First-principles data

## orthorhombic Sc6AlN7 (space group Immm), +0.8% biaxial strain in the (001) plane
DFT-PBEsol results
strain energy per atom: 2.114 meV/atom
mean in-plane normal stress in the tension-positive convention: 3.882 GPa

## rhombohedral In3AlO6 (space group R-3)
TM results
average volume per atom: 12.0 Å3/atom

## trigonal La4Y2O9 (space group P3m1)
DFT-r2SCAN results
lowest Γ-point phonon frequency excluding acoustic modes (imaginary reported as negative): 53.16 1/cm
average lattice thermal conductivity at 300 K: 2.762 W/mK
in-plane (⊥ c) lattice thermal conductivity at 300 K: 2.843 W/mK
phonon thermal conductivity along the c-axis at 300 K: 2.600 W/mK
κl,avg (300 K, no isotope scattering): 2.762 W/mK

## cubic V2MoCr (space group Fm-3m), +0.75% uniaxial strain along [110]
HISS results
computed E_gap: 0.00 eV